Simulation summary

With HSE06, we obtain for CuMn15Se15I (#8) a theoretical band-gap energy of 2.6 eV.